{"formula": "SnCdSeTe", "sg": "No. 186", "xc": "MS1", "average electron effective mass [m₀]": 0.14}